Formula	Space group	System	Theory	Result	observed
Ru-Ir compound RuIr	#187	(11-20) facet, 5.4-Å-thick slab	DFT-PBEsol	work function 4.82 eV	-
Pb3O4	P42/mbc	-	DFT-r2SCAN	energy of formation -1.17 eV per atom	formation enthalpy -718 kJ/mol, or -1.06 eV/atom (298 K)